DFT results

Crystal  Symmetry  Method  Enthalpy of formation [eV per atom]
GdCu₂Si₂  I4/mmm  r2SCAN meta-GGA  -0.61
ScTe₅  Fmm2  r2SCAN+rVV10  -0.49
K2Ag2ZrTe4  C222  r2SCAN+rVV10  -0.86
TiNb₄AlSn₂  I4/mcm  DFT (PBEsol)  -0.31